Computed values

| Compound | Theory | Remark | Segregation energy referenced to the identical defect in bulk RhAl (negative values favor segregation) [eV] |
|---|---|---|---|
| diffusion of the pair of substitutional W and a vacancy on Rh sites along the Σ3 (112)[1-10] symmetric tilt grain boundary in CsCl-type RhAl | r2SCAN meta-GGA | not checked against measurements | -0.76 |